First-principles data

Formula & Case & Functional & Remark & Result \\
\hline
(100) silicon with a 2×1 dimer reconstruction and every dimer atom singly H-terminated & etch step H(g) → H (on the site's neighbour Si), with the surface's Si-Si parted (the first reaction of H• near the Sn-Si back bond of (*Si)2(*SiH)SnH; Sn in place of the reacting Si atom), simulation cell of 1.18 nm² & r²SCAN+rVV10 & this method missed its lab check on barriers; another bond may react more easily; no saddle was found; semilocal DFT tends to lower or remove radicals' barriers & Ea from the start of the path 0.00 eV \\
c-boron phosphide & chlorine at an interstitial site, charge state +1 & r2SCAN meta-GGA & - & Cl self-force constant along the softest principal axis 3.3 eV/Å²; on-site force constant of Cl along the intermediate principal axis 17.1 eV/Å²; on-site force constant of Cl along the stiffest direction 46.3 eV/Å² \\